First-principles data

ordered MnRh2Sn0.5Ge0.5 [P4/mmm] by r2SCAN => density 10.19 g/cm3, E_compound − E_competing phases 7 meV per atom, cohesive energy of the solid 5.00 eV atom⁻¹, total DOS at the Fermi energy 0.30 per eV per atom
CuO6W2 [P21/c] by r2SCAN => density 7.44 g/cm3, E_compound − E_competing phases 77 meV per atom, cohesive energy of the solid 6.08 eV atom⁻¹, total DOS at the Fermi energy 0.10 per eV per atom